Simulation summary

r2SCAN+U shifted to the HSE06 gap predicts that PaNbMoO6 (P-31c) has a calculated onset above band gap of 0.00 eV, an onset of direct absorption at 10 per μm of 1.58 eV, a direct absorption at 589 nm of 12 per μm and an efficiency of an ideal solar cell 0.5 μm thick by direct absorption of 32.9 %.
r2SCAN shifted to the HSE06 gap predicts that rhombohedral Sr₃EuIrO₆ (R3̄c) has a calculated onset above band gap of 0.02 eV, an onset of direct absorption at 10 per μm of 2.22 eV and an efficiency of an ideal solar cell 0.5 μm thick by direct absorption of 25.1 %.
r2SCAN shifted to the HSE06 gap predicts that HfZr2Ni4Bi2Sb2 (I-42m) has a calculated onset above band gap of 0.57 eV, an onset of direct absorption at 10 per μm of 1.61 eV, a direct absorption at 589 nm of 43 per μm and an efficiency of an ideal solar cell 0.5 μm thick by direct absorption of 15.5 %.
r2SCAN shifted to the HSE06 gap predicts that monoclinic Fe₂CrSe₄ (Cm) has a calculated onset above band gap of 0.12 eV, an onset of direct absorption at 10 per μm of 1.11 eV, a direct absorption at 589 nm of 49 per μm and an efficiency of an ideal solar cell 0.5 μm thick by direct absorption of 23.9 %.
r2SCAN shifted to the HSE06 gap gives CaCuO2 (P4/mmm) a calculated onset above band gap of 0.86 eV, an onset of direct absorption at 10 per μm of 3.26 eV, a direct absorption at 589 nm of 0.00 per μm and an efficiency of an ideal solar cell 0.5 μm thick by direct absorption of 1.9 %.
r2SCAN+U+rVV10 shifted to the HSE06 gap predicts that monoclinic RbCuFe₂Cl₈ (C2/m) has a calculated onset above band gap of 0.02 eV, an onset of direct absorption at 10 per μm of 1.88 eV, a direct absorption at 589 nm of 33 per μm and an efficiency of an ideal solar cell 0.5 μm thick by direct absorption of 25.7 %.
r2SCAN+rVV10 shifted to the HSE06 gap gives HgSiPH (P3m1) a calculated onset above band gap of 0.68 eV, an onset of direct absorption at 10 per μm of 2.08 eV, a direct absorption at 589 nm of 15 per μm and an efficiency of an ideal solar cell 0.5 μm thick by direct absorption of 13.3 %.
r2SCAN shifted to the HSE06 gap predicts that LiGe3P3 (Pmc21) has a calculated onset above band gap of 0.49 eV, an onset of direct absorption at 10 per μm of 2.63 eV, a direct absorption at 589 nm of 2.2 per μm and an efficiency of an ideal solar cell 0.5 μm thick by direct absorption of 16.4 %.
r2SCAN+rVV10 shifted to the HSE06 gap gives trigonal RbKOsCl₆ (P312) a calculated onset above band gap of 0.02 eV, an onset of direct absorption at 10 per μm of 2.84 eV, a direct absorption at 589 nm of 0.00 per μm and an efficiency of an ideal solar cell 0.5 μm thick by direct absorption of 9.4 %.
r2SCAN+rVV10 shifted to the HSE06 gap gives orthorhombic Ba₂InAlTe₅ (Cmc2₁) a calculated onset above band gap of 0.21 eV, an onset of direct absorption at 10 per μm of 2.01 eV, a direct absorption at 589 nm of 13 per μm and an efficiency of an ideal solar cell 0.5 μm thick by direct absorption of 27.7 %.
r2SCAN+rVV10 shifted to the HSE06 gap gives rhombohedral Tl₂InSbBr₆ (R3) a calculated onset above band gap of 0.14 eV, an onset of direct absorption at 10 per μm of 2.70 eV, a direct absorption at 589 nm of 0.00 per μm and an efficiency of an ideal solar cell 0.5 μm thick by direct absorption of 12.3 %.
r2SCAN shifted to the HSE06 gap gives monoclinic Rb₂Pu₃RuO₁₂ (P2) a calculated onset above band gap of 0.03 eV, an onset of direct absorption at 10 per μm of 2.47 eV, a direct absorption at 589 nm of 5.0 per μm and an efficiency of an ideal solar cell 0.5 μm thick by direct absorption of 24.2 %.
r2SCAN shifted to the HSE06 gap with spin–orbit coupling predicts that tetragonal ordered TlI₀.₈Cl₀.₂ (I4) has a calculated onset above band gap of 0.02 eV, an onset of direct absorption at 10 per μm of 2.98 eV, a direct absorption at 589 nm of 0.00 per μm and an efficiency of an ideal solar cell 0.5 μm thick by direct absorption of 14.5 %.
r2SCAN shifted to the HSE06 gap gives monoclinic Na₃Pb₂NpS₆ (C2/m) a calculated onset above band gap of 0.04 eV, an onset of direct absorption at 10 per μm of 2.25 eV, a direct absorption at 589 nm of 7.4 per μm and an efficiency of an ideal solar cell 0.5 μm thick by direct absorption of 32.2 %.
r2SCAN+rVV10 shifted to the HSE06 gap predicts that orthorhombic K₄OBrCl (Cmcm) has a calculated onset above band gap of 0.52 eV, an onset of direct absorption at 10 per μm of 6.01 eV, a direct absorption at 589 nm of 0.00 per μm and an efficiency of an ideal solar cell 0.5 μm thick by direct absorption of 11.5 %.
r2SCAN+rVV10 shifted to the HSE06 gap predicts that hexagonal ordered CaTe₀.₅S₀.₅ (P6₃/mmc) has a calculated onset above band gap of 0.97 eV, an onset of direct absorption at 10 per μm of 3.31 eV, a direct absorption at 589 nm of 0.00 per μm and an efficiency of an ideal solar cell 0.5 μm thick by direct absorption of 2.2 %.